First-principles data

We ran r²SCAN-L on intermetallic Ti2Sn (P63/mmc) (+1.5% biaxial strain in the (0001) plane) and found that its N(E) within ~0.2 eV of EF is 0.597 states/eV per atom, its strain energy Es is 7.140 meV/atom and its half-trace of the in-plane stress tensor (compression negative) is 4.204 GPa.
We ran r2SCAN on YLuNbAsO8 (I-4m2) and found that its V/N is 14 Å³ per atom.
We ran PET-OMat-S (machine-learned potential) on ordered In0.75Al0.25Bi (P-4m2) and found that its bulk modulus B is 32 GPa.
When intermetallic Ti3Mg5 (Pmmm) (on the lattice of Ti3In5) is calculated with HSE06, the N(E) within ~0.2 eV of EF is 0.468 states/eV per atom, the near-EF spin polarization is -21.96 % and the highest spin magnetic moment among all atomic sites is 1.509 μB.
When MgCu2GeSe4 (I-42m) is calculated with HSE06, the calculated band gap Eg is 1.3 eV.
When ordered SiTe0.5S1.5 (C2) is calculated with PBEsol, the electron effective mass m* is 0.47 m_0.
When BiSbSSe2 (P3m1) is calculated with rVV10, the bulk modulus B is 36 GPa.
We ran r²SCAN+rVV10 on GaAl2As2Sb (P3m1) and found that its hole effective mass (harmonic mean over directions) is 0.195 m_0.